DFT results

1. F occupying the oxygen site in a-InGaZnO4, fourfold O site in the pristine host, with Ga at 1.92 Å and Zn at 1.94, 1.99 and 2.06 Å: HISS (remark: a learned potential made the glass; not checked against measurements; one site in one model) (+/-) CTL below the CBM -0.52 eV